Computed values

formula	case	theory	remark	result
bare Ru(10-10)	reaction HfCl4 → HfCl3* + Cl* at a full inhibitor layer of (dimethylamino)trimethylsilane (bound by SiMe3(NMe2) → SiC5H14N* + ½ H2; 2.2 per nm²), 0.92 nm² cell, gas at 10 Pa	transition-state theory on r2SCAN+rVV10	not checked against measurements; from a constrained structure, not a true saddle; r2SCAN+rVV10's magnetism here may be an artefact; the rate leaves out the wait in a deeper state, so may be far too fast; the top may be a constrained point on the way into the layer; with estimated vibrations	log₁₀ of the Arrhenius prefactor for the surface reaction starting from the adsorbed state, in s⁻¹, at 250 °C 13.5; log10[k(250 °C)/s⁻¹] for the adsorbed precursor state reacting 8.9
OH-terminated hexagonal La2O3(0001) at a coverage of 10.0 OH nm⁻²	reaction O-H* + Ru(dmbd)(CO)3 → O-Ru(CO)3(dmbd·H)* (Ru(dmbd)(CO)3 = tricarbonyl(2,3-dimethylbutadiene)ruthenium), 1.20 nm² cell, gas at 10 Pa	transition-state theory on r2SCAN+rVV10	this method missed its lab check on sticking probabilities; a lower path may exist; other bonds change too; the slab has a lower form; the surface has many forms, and lower ones may exist; with estimated vibrations	log₁₀ of the Arrhenius prefactor for the surface reaction starting from the adsorbed state, in s⁻¹, at 250 °C 11.5; log10[k(250 °C)/s⁻¹] for the adsorbed precursor state reacting -4.3
bare Co(0001) surface	reaction [C4H7O]* + Hf(NMe2)4 → NMe2* + [C4H7O]Hf(NMe2)3* (Hf(NMe2)4 = tetrakis(dimethylamido)hafnium) at a full inhibitor layer of butanal (bound by butanal → C4H7O* + ½ H2; 6.1 per nm²), 1.47 nm² cell, gas at 10 Pa	transition-state theory on r2SCAN+rVV10	not checked against measurements; from a constrained structure, not a true saddle; with estimated vibrations	log₁₀ of the Arrhenius prefactor for the surface reaction starting from the adsorbed state, in s⁻¹, at 250 °C 9.9; log10[k(250 °C)/s⁻¹] for the adsorbed precursor state reacting -55.8
wurtzite CoO(0001) with 5.7 bridging OH per nm² (a model of native cobalt oxide)	reaction O-H* + Ru(EtCp)2 → O-Ru(EtCp)* + EtCpH (Ru(EtCp)2 = bis(ethylcyclopentadienyl)ruthenium) at a full inhibitor layer of 3-hexyne (bound by hexyne + H* → C6H11*; 2.8 per nm²), 1.40 nm² cell, gas at 10 Pa	transition-state theory on r2SCAN+rVV10	not checked against measurements; from a constrained structure, not a true saddle; with estimated vibrations	log₁₀ of the Arrhenius prefactor for the surface reaction starting from the adsorbed state, in s⁻¹, at 250 °C 13.3; log10[k(250 °C)/s⁻¹] for the adsorbed precursor state reacting -57.1
β-Si3N4(0001) with 6.0 × 10¹⁴ cm⁻² OH and 6.0 × 10¹⁴ cm⁻² NH	reaction N-H* + Ru(C6H6)(chd) → N-Ru(chd)(C6H6·H)* (Ru(C6H6)(chd) = (benzene)(1,3-cyclohexadiene)ruthenium), 1.50 nm² cell, gas at 10 Pa	transition-state theory on r2SCAN+rVV10	this method missed its lab check on sticking probabilities; a lower path may exist; a structure isn't fully relaxed; other bonds change too; the saddle may be that of another motion; the slab has a lower form; with estimated vibrations	log₁₀ of the Arrhenius prefactor for the surface reaction starting from the adsorbed state, in s⁻¹, at 250 °C 12.6; log10[k(250 °C)/s⁻¹] for the adsorbed precursor state reacting -19.4
amino-functionalized HfO2(001) (monoclinic phase, μ-NH2 coverage 3.8/nm², μ-OH coverage 3.8/nm²)	reaction Ru(EtCp)2 → Ru(EtCp)* + EtCp* (Ru(EtCp)2 = bis(ethylcyclopentadienyl)ruthenium), 1.06 nm² cell, gas at 10 Pa	transition-state theory on r2SCAN+rVV10	this method missed its lab check on sticking probabilities; a lower path may exist; crowded by its periodic images; the slab has a lower form; with estimated vibrations	log₁₀ of the Arrhenius prefactor for the surface reaction starting from the adsorbed state, in s⁻¹, at 250 °C 13.2; log10[k(250 °C)/s⁻¹] for the adsorbed precursor state reacting -17.4
bare cubic TaN(100), distorted	reaction Mo(cht)(CO)3 → MoC10H8O3* (in which its C bonds to the surface's N; Mo(cht)(CO)3 = tricarbonyl(cycloheptatriene)molybdenum), 1.54 nm² cell, gas at 10 Pa	transition-state theory on r2SCAN+rVV10	this method missed its lab check on sticking probabilities; a structure isn't fully relaxed; its electronic state is in doubt; the adsorbed molecule has a nearly broken bond; the ideal slab's distortion is peculiar to this cell; with estimated vibrations	log₁₀ of the Arrhenius prefactor for the surface reaction starting from the adsorbed state, in s⁻¹, at 250 °C 13.4; log10[k(250 °C)/s⁻¹] for the adsorbed precursor state reacting -2.4
Ge(100) (2×1) reconstructed surface with every dimer atom capped by one H	reaction B2H6 → B2H5* + H* (with further changes of bonds), 1.28 nm² cell, gas at 10 Pa	transition-state theory on r2SCAN+rVV10	this method missed its lab check on sticking probabilities; a lower path may exist; with estimated vibrations	log₁₀ of the Arrhenius prefactor for the surface reaction starting from the adsorbed state, in s⁻¹, at 250 °C 11.7; log10[k(250 °C)/s⁻¹] for the adsorbed precursor state reacting -17.0
bare Rh(111) surface	reaction MoO2Cl2 → MoOCl2* + O* at a full inhibitor layer of (dimethylamino)trimethylsilane (bound by SiMe3(NMe2) → SiC5H14N* + ½ H2; 2.0 per nm²), 0.99 nm² cell, gas at 10 Pa	transition-state theory on r2SCAN+rVV10	not checked against measurements; r2SCAN+rVV10's magnetism here may be an artefact; the inhibitors move aside, over an unknown barrier; with estimated vibrations	log₁₀ of the Arrhenius prefactor for the surface reaction starting from the adsorbed state, in s⁻¹, at 400 °C 13.2; log10[k(400 °C)/s⁻¹] for the adsorbed precursor state reacting 2.2
Si(100)-(2×1), with one NH2 and one H on each dimer, and every NH2 on the same side of the row	reaction [C4H9S]* + MoCl5 → Cl* + [C4H9S]MoCl4 at a full inhibitor layer of butanethiol (bound by BuSH + NH2* → C4H9S* + NH3; 3.4 per nm²), 1.18 nm² cell, gas at 10 Pa	transition-state theory on r2SCAN+rVV10	not checked against measurements; with estimated vibrations	log₁₀ of the Arrhenius prefactor for the surface reaction starting from the adsorbed state, in s⁻¹, at 400 °C 10.6; log10[k(400 °C)/s⁻¹] for the adsorbed precursor state reacting 2.2
bare Mo(110)	reaction [C12H28NSi]* + MoO2Cl2 → Cl* + [C12H28NSi]MoO2Cl* at a full inhibitor layer of (dimethylamino)dimethyl(octyl)silane (bound by SiMe2(nOct)(NMe2) → SiC12H28N* + ½ H2; 2.6 per nm²), 1.54 nm² cell, gas at 10 Pa	transition-state theory on r2SCAN+rVV10	not checked against measurements; from a constrained structure, not a true saddle; the adsorbed precursor is ionized, so this holds only at about one per cell; the top may be a constrained point on the way into the layer; with estimated vibrations	log₁₀ of the Arrhenius prefactor for the surface reaction starting from the adsorbed state, in s⁻¹, at 400 °C 11.5; log10[k(400 °C)/s⁻¹] for the adsorbed precursor state reacting -0.4
amorphous WO3 with an OH density of 4.1 nm⁻², as a model of native W oxide	reaction Mo(MeCp)(CO)2(NO) → Mo(MeCp)(CO)(NO)* + CO (Mo(MeCp)(CO)2(NO) = dicarbonyl(methylcyclopentadienyl)(nitrosyl)molybdenum), 1.46 nm² cell, gas at 10 Pa	transition-state theory on r2SCAN+rVV10	this method missed its lab check on sticking probabilities; a lower path may exist; one patch of a glass that a learned potential made; with estimated vibrations	log₁₀ of the Arrhenius prefactor for the surface reaction starting from the adsorbed state, in s⁻¹, at 250 °C 12.6; log10[k(250 °C)/s⁻¹] for the adsorbed precursor state reacting -0.2
amorphous Al2O3 slab terminated by 7.2 F per nm²	reaction F* + HfCl4 → Cl* + HfFCl3, 1.11 nm² cell, gas at 10 Pa	transition-state theory on r2SCAN+rVV10	this method missed its lab check on sticking probabilities; a higher saddle may lie on the way; a lower path may exist; includes a rearrangement of the surface; one patch of a glass that a learned potential made; other bonds change too; the saddle may be that of another motion; the slab has a lower form	log₁₀ of the Arrhenius prefactor for the surface reaction starting from the adsorbed state, in s⁻¹, at 250 °C 13.4; log10[k(250 °C)/s⁻¹] for the adsorbed precursor state reacting 5.2; log10(forward TOF / s⁻¹) at 250 °C, without the back reaction 4.1
bare Cu(111) surface	reaction MoO2Cl2 → MoO2Cl* + Cl* at a full inhibitor layer of acetic acid (bound by AcOH → C2H3O2* + ½ H2; 6.7 per nm²), less one molecule per cell,, 1.48 nm² cell, gas at 10 Pa	transition-state theory on r2SCAN+rVV10	not checked against measurements; a small barrier may precede the bound state; from a constrained structure, not a true saddle; the inhibitors move aside, over an unknown barrier; the top is only an upper limit; the top may be a constrained point on the way into the layer; with estimated vibrations	log₁₀ of the Arrhenius prefactor for the surface reaction starting from the adsorbed state, in s⁻¹, at 400 °C 13.2; log10[k(400 °C)/s⁻¹] for the adsorbed precursor state reacting 6.8; log10(forward TOF / s⁻¹) at 400 °C, without the back reaction 4.2
clean TiN(100)	reaction ZrCl4 → ZrCl3* + Cl* at a full inhibitor layer of aniline (bound by aniline → C6H6N* + ½ H2; 4.5 per nm²), 1.78 nm² cell, gas at 10 Pa	transition-state theory on r2SCAN+rVV10	not checked against measurements; from a constrained structure, not a true saddle; other bonds change too; the inhibitors move aside, over an unknown barrier; the top may be a constrained point on the way into the layer; with estimated vibrations	log₁₀ of the Arrhenius prefactor for the surface reaction starting from the adsorbed state, in s⁻¹, at 250 °C 13.5; log10[k(250 °C)/s⁻¹] for the adsorbed precursor state reacting -1.9
amorphous Ta2O5 with 4.7 OH per nm²	reaction MoCl5 → MoCl4* + Cl* at a full inhibitor layer of aniline (bound by aniline + OH* → C6H6N* + H2O; 3.9 per nm²), 1.27 nm² cell, gas at 10 Pa	transition-state theory on r2SCAN+rVV10	not checked against measurements; from a constrained structure, not a true saddle; its electronic state is in doubt; one patch of a glass that a learned potential made; the adsorbed precursor is ionized, so this holds only at about one per cell; the constraint may raise the top; the slab has a lower form; with estimated vibrations	log₁₀ of the Arrhenius prefactor for the surface reaction starting from the adsorbed state, in s⁻¹, at 400 °C 12.5
amorphous SiO2 with 4.1 OH per nm²	reaction O-H* + MoCl5 → O-MoCl4* + HCl at a full inhibitor layer of benzoic acid (bound by PhCOOH + OH* → C7H5O2* + H2O; 3.4 per nm²), 1.45 nm² cell, gas at 10 Pa	transition-state theory on r2SCAN+rVV10	not checked against measurements; a higher saddle may lie on the way; one patch of a glass that a learned potential made; the slab has a lower form; with estimated vibrations	log₁₀ of the Arrhenius prefactor for the surface reaction starting from the adsorbed state, in s⁻¹, at 400 °C 12.2; log10[k(400 °C)/s⁻¹] for the adsorbed precursor state reacting -10.0
bare W(110) surface	reaction Hf(NMe2)4 → Hf(NMe2)3* + NMe2* (Hf(NMe2)4 = tetrakis(dimethylamido)hafnium) at a full inhibitor layer of phenylphosphonic acid (bound by PhPO3H2 → PC6H6O3* + ½ H2; 2.0 per nm²), 1.48 nm² cell, gas at 10 Pa	transition-state theory on r2SCAN+rVV10	not checked against measurements; from a constrained structure, not a true saddle; with estimated vibrations	log₁₀ of the Arrhenius prefactor for the surface reaction starting from the adsorbed state, in s⁻¹, at 250 °C 8.2; log10[k(250 °C)/s⁻¹] for the adsorbed precursor state reacting -12.0
hydroxylated monoclinic ZrO2(-111), with 4.5 bridging OH per nm², carrying the product of O-H* + Ru(EtCp)(dmpd) → O-Ru(EtCp)* + Hdmpd	reaction Ru(EtCp)* + H2 → RuH* + EtCpH, 1.33 nm² cell, gas at 10 Pa	transition-state theory on r2SCAN+rVV10	not checked against measurements; a barrierless path may exist; from a constrained structure, not a true saddle; includes a rearrangement of the surface; with estimated vibrations	log₁₀ of the Arrhenius prefactor for the surface reaction starting from the adsorbed state, in s⁻¹, at 250 °C 12.0; log10[k(250 °C)/s⁻¹] for the adsorbed precursor state reacting 11.0
clean NiSi(010) (Pnma setting, b the shortest axis)	reaction Ru(EtCp)2 → C14H17Ru* + H* (by C-H scission; Ru(EtCp)2 = bis(ethylcyclopentadienyl)ruthenium), 1.13 nm² cell, gas at 10 Pa	transition-state theory on r2SCAN+rVV10	this method missed its lab check on sticking probabilities; a higher saddle may lie on the way; crowded by its periodic images; the adsorbed molecule has a nearly broken bond; the slab has a lower form; with estimated vibrations	log₁₀ of the Arrhenius prefactor for the surface reaction starting from the adsorbed state, in s⁻¹, at 250 °C 13.4; log10[k(250 °C)/s⁻¹] for the adsorbed precursor state reacting 4.5
Cu2O(100) with 5.6 bridging OH per nm² (a model of copper's native oxide), carrying the product of Ru(cymene)(chd) → C16H21Ru* + H* (by C-H scission, and then H2O leaves to the gas, taking the surface's OH with it)	reaction Ru(cymene)(C6H7)* + H2 → RuH(C6H7)(cymene·H)*, 1.43 nm² cell, gas at 10 Pa	transition-state theory on r2SCAN+rVV10	not checked against measurements; a lower path may exist; the precursor's own reaction is doubtful; with estimated vibrations	log₁₀ of the Arrhenius prefactor for the surface reaction starting from the adsorbed state, in s⁻¹, at 250 °C 12.5; log10[k(250 °C)/s⁻¹] for the adsorbed precursor state reacting -3.0
ZnO(0001) (wurtzite, hydroxylated, bridging OH 5.6/nm²)	reaction O-[C3H9Si]* + MoO2Cl2 → O-MoOCl2(O[C3H9Si])* at a full inhibitor layer of (dimethylamino)trimethylsilane (bound by SiMe3(NMe2) + H* → SiC3H9* + C2H7N; 2.8 per nm²), less one molecule per cell,, 1.44 nm² cell, gas at 10 Pa	transition-state theory on r2SCAN+rVV10	not checked against measurements; an unconfirmed saddle; other bonds change too; the polar slab has an unscreened field; with estimated vibrations	log₁₀ of the Arrhenius prefactor for the surface reaction starting from the adsorbed state, in s⁻¹, at 400 °C 13.2; log10[k(400 °C)/s⁻¹] for the adsorbed precursor state reacting -4.1
bare Pt(111)	reaction Hf(NMe2)4 → Hf(NMe2)3* + NMe2* (Hf(NMe2)4 = tetrakis(dimethylamido)hafnium) at a full inhibitor layer of butanal (bound by butanal → C4H7O* + ½ H2; 5.4 per nm²), less one molecule per cell,, 1.67 nm² cell, gas at 10 Pa	transition-state theory on r2SCAN+rVV10	not checked against measurements; from a constrained structure, not a true saddle; the reference layer relaxed to a lower form; with estimated vibrations	log₁₀ of the Arrhenius prefactor for the surface reaction starting from the adsorbed state, in s⁻¹, at 250 °C 7.9; log10[k(250 °C)/s⁻¹] for the adsorbed precursor state reacting -13.4
amorphous TiO2 with 4.1 OH per nm², carrying the product of O-H* + Ru(chd)(CO)3 → O-Ru(CO)3(chd·H)*	reaction Ru(CO)3(chd·H)* + H2 → Ru(CO)2(chd·H)(H2)* + CO, 1.46 nm² cell, gas at 10 Pa	transition-state theory on r2SCAN+rVV10	not checked against measurements; a lower path may exist; one patch of a glass that a learned potential made; the ligand could probably leave far faster unaided; with estimated vibrations	log₁₀ of the Arrhenius prefactor for the surface reaction starting from the adsorbed state, in s⁻¹, at 250 °C 12.2; log10[k(250 °C)/s⁻¹] for the adsorbed precursor state reacting -2.3